[r2SCAN-L] RuCsO₃ [R3̄m, #166], on the lattice of RbRuO3 (remark: doubtful: the average over energy may be far from the value at the Fermi level itself, and can even change the other way): electronic DOS in a window of about ±0.2 eV centered on the Fermi energy = 0.469 states/eV per atom